Calculated properties

[DFT (LDA)] Au (space group Fm-3m): density of electronic states g(E) within roughly 0.2 eV on either side of the Fermi level = 0.292 states/eV per atom, average v_F = 13.13 10⁵ m/s